DFT results

According to optB88-vdW//rev-vdW-DF2, the conversion of surface-bound O2 to 2 O adatoms on the Ru(0001) facet with an EtCp surface density of 1.9 per nm² (1.59 nm² cell) (remark: the same calculation in rev-vdW-DF2 missed its lab check on clean surfaces' barriers; an adsorbed state may be short-lived; no saddle, as the path falls straight to the products; the top lies below the separated reactants or products) has a barrier along the proposed path, relative to the adsorbed reactant of -0.05 eV.
According to rev-vdW-DF2, the elementary step Rh(cyclo[CCHCHCHCH])(COD)* → Rh(COD)* + cyclo[CCHCHCHCH]* over Rh(211) (cod: 1,5-cyclooctadiene) (remark: this method missed its lab check; no saddle, and the path may rise further) has a barrier along the proposed path, relative to the adsorbed reactant of 0.54 eV.
According to r2SCAN+rVV10//rev-vdW-DF2, the loss of one Cl atom from adsorbed MoOCl3 to the Mo(321) surface, leaving MoOCl2* and Cl* (remark: the same calculation in rev-vdW-DF2 missed its lab check; it probably has a faster way to split; no saddle, as the path falls straight to the products) has a barrier along the proposed path, relative to the adsorbed reactant of 0.00 eV and a highest energy on the proposed pathway, relative to the vapour-phase reactant of -6.96 eV.